| compound | symmetry | functional | result |
|---|---|---|---|
| Sc4Ni2CuAg | R-3m | DFT (r2SCAN) | states at the Fermi level per eV per atom of its element (Sc 3d) 0.73; states at the Fermi level per eV per atom of its element (Ni 3d) 0.48; states at the Fermi level per eV per atom of its element (Cu 3d) 0.12; states at the Fermi level per eV per atom of its element (Ag 4d) 0.084 |
| VAg2F6 | P4_2/mnm | r2SCAN+U | mean Bader basin volume (Ag) 20.3 Å³; mean Bader basin volume (V) 6.5 Å³; mean Bader basin volume (F) 14.7 Å³ |